Computed values

Compound  System  Method  Alloy formation energy referenced to the corresponding Hf₂Zr₂Se₃S₅ and Hf₂Zr₂Te₅Se₃ sheets [meV per atom]
ordered Hf₀.₅Zr₀.₅TeSe₀.₇₅S₀.₂₅  isolated sheet  SevenNet-l3i5 (machine-learned potential)  1.283